Crystal, Symmetry, System, Method, Remark, Mean Fermi velocity vF [×10⁵ m/s]
cubic CaPtSi, "P213, No. 198", DFT-r2SCAN optimised crystal structure, HSE06, -, 7.04
ZrCu2P2, P-3m1, r2SCAN structure, HSE06, -, 7.31
MoP, P-6m2, r2SCAN structure, PBEsol, -, 6.72
orthorhombic ScCd7, "Cmcm, No. 63", "r²SCAN meta-GGA geometry, axes labelled b, c, a from longest to shortest", PBEsol, -, 6.31
orthorhombic YPtSi, "Pnma, No. 62", "r2SCAN cell and atomic positions, with c > a > b", r2SCAN, -, 5.85
hexagonal La2RhSi3, "P6/mmm, No. 191", DFT-r2SCAN optimised crystal structure, PBEsol, -, 4.31
orthorhombic NbNiSi, "Pnma, No. 62", "r2SCAN cell and atomic positions, with c > a > b", r2SCAN, -, 2.56
fluorite-type PtGa2, -, DFT-r2SCAN optimised crystal structure, r2SCAN, -, 11.9
C15 LaRh2, "Fd-3m, No. 227", DFT-r2SCAN optimised crystal structure, r2SCAN + SOC, -, 4.69
hexagonal LuAgSn, "P-62m, No. 189", DFT-r2SCAN optimised crystal structure, r2SCAN + SOC, -, 4.79
orthorhombic Ti3Pt5, "Ibam, No. 72", "r²SCAN meta-GGA geometry, axes labelled b, c, a from longest to shortest", LAK, -, 2.90
tetragonal NiRhP, "P4/nmm, No. 129", DFT-r2SCAN optimised crystal structure, HSE06, -, 7.91
cubic indium monotelluride (InTe), "Fm-3m, No. 225", DFT-r2SCAN optimised crystal structure, LAK, "without dispersion, so weakly bound layers or chains may lie too far apart", 10.8
body-centered cubic potassium, -, DFT-r2SCAN optimised crystal structure, LAK, -, 8.65
tetragonal ReGa3, "P42/mnm, No. 136", DFT-r2SCAN optimised crystal structure, LAK, -, 2.50
tetragonal Hf2Pt3, "I4/mmm, No. 139", DFT-r2SCAN optimised crystal structure, r2SCAN, the lattice has imaginary phonons at 295 K in one or more functionals, 6.48